Computed values

PET-OMat-S+D3(BJ) (machine-learned potential) run on MgGeAs2 (I-42d), at 3 GPa finished: minimum optical phonon frequency ω_min at the Γ point (imaginary modes negative) = 49.84 1/cm
r²SCAN run on BaIrSiO6 (P312), uniaxial strain ∥ [11-20]: +2% finished: minimum optical phonon frequency ω_min at the Γ point (imaginary modes negative) = 86.02 1/cm
r²SCAN run on L12 TiIr3 (Pm-3m), at 20 GPa finished: minimum optical phonon frequency ω_min at the Γ point (imaginary modes negative) = 147.9 1/cm
HSE03 run on Ag3Zn2Al (Cmmm) finished: minimum optical phonon frequency ω_min at the Γ point (imaginary modes negative) = 34.94 1/cm